Calculations on a 2D sheet of S6 Sn2 Te1 (space group P-31m, No. 162) (1 layer) with TM yield a calculated Eg (direct) of 1.861 eV.
With r²SCAN, we obtain for a (1 1 0)-oriented surface of Cs2 S1 Te2 Zn2 (space group C2/m, No. 12) (4.1 Å film) a calculated Eg (direct) of 3.051 eV.
With r2SCAN+rVV10, we obtain for a 2D sheet of Se1 Sn1 Te1 Zn1 (space group P6_3mc, No. 186) (1 layer) a calculated Eg (direct) of 2.141 eV.
Calculations on the (10-10) surface of Cs3Cl2Br (space group P-3m1) (12.8 Å film) with GGA-PBEsol yield a calculated Eg (direct) of 3.532 eV.
With HSE06+D3, we obtain for a 2D sheet of S1 Se5 Sn2 Zr1 (space group Cm, No. 8) (2 layers) a calculated Eg (direct) of 1.474 eV.
With DFT-LDA, we obtain for a (1 0 0)-oriented surface of Cd3 Hg2 S4 Se1 (space group I-4m2, No. 119) (8.3 Å film) a calculated Eg (direct) of 0.922 eV.
Calculations on a (0 1 0)-oriented surface of Al2 Ga1 Sb3 (space group Cc, No. 9) (19.5 Å film) with r²SCAN yield a calculated Eg (direct) of 1.117 eV.
Calculations on a (1 0 0)-oriented surface of perovskite LuGaO3 (5.5 Å film) with HISS yield a calculated Eg (direct) of 4.810 eV.